DFT results

1. wurtzite BeTe(11-20), slab: large: the study of adsorption in HSE06+D4 (starting from r²SCAN's structures) CO adsorption energy (HSE06+D4) -0.86 eV
2. NiPtP4(110) in P-1, slab: large: the study of adsorption in HSE06+D4 (starting from r²SCAN+D4's structures) CO adsorption energy (HSE06+D4) -0.85 eV
3. Na4CuSc2In3ZrS12(001) in P2/m: the study of adsorption in HSE06+D4 (starting from r²SCAN+rVV10's structures) CO adsorption energy (HSE06+D4) -0.11 eV
4. LiCuZnGeS4(100) in I-4, slab: large: the study of adsorption in HSE06+D4 (starting from r²SCAN's structures) CO adsorption energy (HSE06+D4) -0.85 eV
5. KNb8O14(201) in C2/m: the study of adsorption in HSE06+D4 (starting from r²SCAN's structures) CO adsorption energy (HSE06+D4) -1.39 eV
6. CsCuHfS3 in Cmcm, (130) surface, slab: large: the study of adsorption in HSE06+D4 (starting from r²SCAN+rVV10's structures) CO adsorption energy (HSE06+D4) -0.69 eV
7. GeSe2(110) in Fdd2: the study of adsorption in HSE06+D4 (starting from r²SCAN+rVV10's structures) CO adsorption energy (HSE06+D4) -0.16 eV
8. Sc2S3(100) in Fddd: the study of adsorption in HSE06+D4 (starting from r²SCAN's structures) CO adsorption energy (HSE06+D4) -0.58 eV
9. Cu2ReCl6(0001) in P-3, slab: large: the study of adsorption in HSE06+D4 (starting from r²SCAN's structures) CO adsorption energy (HSE06+D4) -0.56 eV
10. CsCuHfSe3(100) in Pnma: the study of adsorption in HSE06+D4 (starting from r²SCAN+rVV10's structures) CO adsorption energy (HSE06+D4) -0.21 eV
11. BaSrTi2O6(101) in P4/mmm: the study of adsorption in HSE06+D4 (starting from r²SCAN's structures) CO adsorption energy (HSE06+D4) -0.43 eV
12. BiCuCl4 in P4122, (110) surface, slab: large: the study of adsorption in HSE06+D4 (starting from r²SCAN's structures) CO adsorption energy (HSE06+D4) -0.68 eV
13. Sc3Ge6SbTe12(10-1) in P-1, slab: large: the study of adsorption in HSE06+D4 (starting from r²SCAN+rVV10's structures) CO adsorption energy (HSE06+D4) -0.78 eV
14. MgNiP2O7(110) in C2: the study of adsorption in HSE06+D4 (starting from r²SCAN's structures) CO adsorption energy (HSE06+D4) -0.71 eV
15. Cu4TiS4(001) in I-42m, slab: large: the study of adsorption in HSE06+D4 (starting from r²SCAN+rVV10's structures) CO adsorption energy (HSE06+D4) -0.55 eV
16. Y3Pt8Al19(0001) in P6_3/mmc: the study of adsorption in HSE06+D4 (starting from r²SCAN's structures) CO adsorption energy (HSE06+D4) -1.05 eV
17. ScCrO4Cl(001) in C2/m: the study of adsorption in HSE06+D4 (starting from r²SCAN's structures) CO adsorption energy (HSE06+D4) -0.45 eV
18. Ag2MgHf3Se8(0001) in R-3m, slab: large: the study of adsorption in HSE06+D4 (starting from r²SCAN's structures) CO adsorption energy (HSE06+D4) -0.60 eV
19. LiAg3Ti2O6 in C2/m, (100) surface, slab: large: the study of adsorption in HSE06+D4 (starting from r²SCAN's structures) CO adsorption energy (HSE06+D4) -0.46 eV
20. CuZn2AlS4 in I-42m, (101) surface, slab: large: the study of adsorption in HSE06+D4 (starting from r²SCAN's structures) CO adsorption energy (HSE06+D4) -0.79 eV
21. BeZnSi2As4(102) in C2: the study of adsorption in HSE06+D4 (starting from r²SCAN's structures) CO adsorption energy (HSE06+D4) -0.96 eV
22. LiMg4CrF12(310) in P2_12_12: the study of adsorption in HSE06+D4 (starting from r²SCAN's structures) CO adsorption energy (HSE06+D4) -1.06 eV
23. AgZn3Pd(PO4)3(110) in C2/c, slab: large: the study of adsorption in HSE06+D4 (starting from r²SCAN+rVV10's structures) CO adsorption energy (HSE06+D4) -0.92 eV
24. CuFeS2(100) in I-42d, slab: large: the study of adsorption in HSE06+D4 (starting from r²SCAN's structures) CO adsorption energy (HSE06+D4) -0.54 eV
25. PuCl5(110) in C2/c: the study of adsorption in HSE06+D4 (starting from r²SCAN+rVV10's structures) CO adsorption energy (HSE06+D4) -0.12 eV
26. NaCuTe in P63/mmc, (0001) surface: the study of adsorption in HSE06+D4 (starting from r²SCAN's structures) CO adsorption energy (HSE06+D4) -0.47 eV
27. PdGaGeIrTe2(100) in P2_1/c, slab: large: the study of adsorption in HSE06+D4 (starting from r²SCAN+rVV10's structures) CO adsorption energy (HSE06+D4) -0.88 eV
28. PtAl3(021) in Cmcm: the study of adsorption in HSE06+D4 (starting from r²SCAN's structures) CO adsorption energy (HSE06+D4) -0.77 eV
29. tetragonal PdS(121), slab: large: the study of adsorption in HSE06+D4 (starting from r²SCAN's structures) CO adsorption energy (HSE06+D4) -1.44 eV
30. IrCu(001) in P4/nmm: the study of adsorption in HSE06+D4 (starting from r²SCAN's structures) CO adsorption energy (HSE06+D4) -1.16 eV
31. CdCoS2(110) in I-42d: the study of adsorption in HSE06+D4 (starting from r²SCAN+rVV10's structures) CO adsorption energy (HSE06+D4) -0.88 eV
32. K2Sc3Zr6O6N6(001) in Cm: the study of adsorption in HSE06+D4 (starting from r²SCAN's structures) (remark: on one of two sides that nearly tie) CO adsorption energy (HSE06+D4) -0.15 eV